Calculated properties

1. LuIn3 [Pm-3m]: DFT-LDA energy of formation -0.4 eV/atom
2. InGa₅As₆ [#6]: r²SCAN (remark: doubtful: it includes the strain energy of another functional's geometry) energy of formation -0.4 eV/atom
3. MnRhP4 [P2/m]: MACE-MPA-0 (machine-learned potential) energy of formation -0.6 eV/atom
4. Cs₂Mg₂Br₃I₃ [#187]: BLYP+D3 energy of formation -2.1 eV/atom
5. OsPtO₄ [#65]: RPBE energy of formation -0.6 eV/atom
6. KAgBr₂ [#164]: SevenNet-l3i5 (machine-learned potential) energy of formation -1.1 eV/atom
7. Ge₅SiN₈ [#166]: SevenNet-l3i5 (machine-learned potential) energy of formation -0.1 eV/atom
8. Li₅In₄ [#164]: r²SCAN (remark: doubtful: it includes the strain energy of another functional's geometry) energy of formation -0.4 eV/atom
9. Be₃La₂As₃P [#38]: AM05 (remark: doubtful: it includes the strain energy of another functional's geometry) energy of formation -0.5 eV/atom
10. TaNbO₅ [#31]: GGA-PBEsol energy of formation -2.8 eV/atom
11. ZnCd3O4 [Pm-3m]: r²SCAN energy of formation -1.2 eV/atom
12. Ni₂As [#189]: PW91 energy of formation -0.2 eV/atom
13. HfTiTa₂O₈ [#139]: MACE-MPA-0 (machine-learned potential) energy of formation -3.0 eV/atom
14. Li3Al2GaS6 [C2]: r²SCAN+D3(BJ)-ATM (remark: doubtful: it includes the strain energy of another functional's geometry) energy of formation -1.2 eV/atom
15. Ti₂SiGe [#12]: GGA-PBE energy of formation -0.5 eV/atom
16. VNbSe₄ [#65]: GGA-PBEsol energy of formation -0.6 eV/atom